DFT results

When As6BiRb3Se12 [P-3] (keeping the K3BiAs6Se12 lattice) is calculated with r²SCANh, the calculated min. direct gap is 2.417 eV.

We ran PBEsol on Mo5Ta2 [C2/m] and found that its formation energy from the elements is -0.14 eV per atom.

When CaMoO8Tl2W [R3m] is calculated with PBEsol, the cell volume per atom is 16.8 Å³ per atom.

We ran BEEF-vdW on Ru3Ta8Zn [P4/mmm] and found that its formation energy from the elements is -0.18 eV per atom.